{"compound": "Co substituting for Al at the coincidence interface of NiAl(110) with Si-terminated 3C-SiC(111)", "system": "one solute atom per 1.16 nm², with SiC strained 1.4% and -0.6% to fit a 10:14 surface-cell match at 10.9° rotation", "method": "DFT (PBEsol)", "remark": "the same calculation in r2SCAN missed its lab check; an idealized interface, with no sites tried inside the SiC", "ΔW_sep per solute atom (Rice-Wang), solute on the NiAl fracture surface, negative for embrittlement [eV]": 0.25}
{"compound": "polar orthorhombic HfO₂", "space_group": "Pca2₁, orthorhombic", "system": "Si-for-Hf substitution paired with a Ta-for-Hf substitution, ground-state structure at each charge state q", "method": "hybrid DFT (HSE06)", "remark": "its two charges lie on unlike sites or axes; not checked against measurements", "(-1/-2) thermodynamic transition level above the valence band edge [eV]": 5.15, "dε(-1/-2)/dP, referenced to the VBM [meV/GPa]": 24, "pressure coefficient of the depth of the (-1/-2) charge transition level below the conduction band edge [meV/GPa]": -15}